{"formula": "wurtzite AlN", "sg": "P63mc", "case": "at 1.5 GPa", "xc": "DFT-PBE", "calculated direct gap E_g,dir [eV]": 4.066, "measured": "AlN (wurtzite, P63mc) at ambient pressure: band gap 6.2 eV (300 K, direct)"}